Calculated properties

Compound  Space group  System  Theory  Result
vacancy-ordered double perovskite Rb₂PtCl₆  Fm3̄m  cell parameters taken from Cs₂PtCl₆  DFT-PBEsol  mean distance to the nearest neighbour 2.609 Å; mean distance from the Rb site to its 12 nearest neighbours 3.612 Å
C2 Si1 Zr1  Cm  -3% [001] uniaxial strain, lateral dimensions fixed  DFT-PBE  mean distance to the nearest neighbour 1.978 Å; shortest distance from Si to its first shell of neighbours 1.791 Å; longest distance from Si to its first shell of neighbours 2.012 Å
Ag2GeO2  C2/c  +3% uniaxial strain along [001], other dimensions held  DFT-PBEsol  mean distance to the nearest neighbour 1.996 Å; shortest distance from O to its first shell of neighbours 1.919 Å; longest distance from O to its first shell of neighbours 2.258 Å
Ba2 Bi1 O6 Sb1  P4/mmm  +1.2% [001]/[110] shear strain  DFT-PBEsol  mean distance to the nearest neighbour 2.279 Å; shortest distance from Bi to its first shell of neighbours 2.149 Å; longest distance from Bi to its first shell of neighbours 2.273 Å
MnCoNi2  Pmmm  -4.5% uniaxial strain along [001], other dimensions held  DFT-PBE  mean distance to the nearest neighbour 2.385 Å; shortest distance from Co to its first shell of neighbours 2.406 Å; longest distance from Co to its first shell of neighbours 2.511 Å
Cd1 Mn1 S2  P3m1  cell parameters taken from CdMnSe₂  DFT-PBE  mean distance to the nearest neighbour 2.573 Å; mean distance from the S site to its 4 nearest neighbours 2.624 Å
Rb1 S1 Se1 Ti1  Pmm2  cell parameters taken from KTiSSe  DFT (LDA)  mean distance to the nearest neighbour 2.494 Å; mean distance from the Rb site to its 4 nearest neighbours 3.065 Å
HfSnTe4  I-4  +2.4% biaxial strain in the (001) plane, other dimensions held  DFT-PBE  mean distance to the nearest neighbour 2.763 Å; shortest distance from Te to its first shell of neighbours 2.753 Å; longest distance from Te to its first shell of neighbours 2.811 Å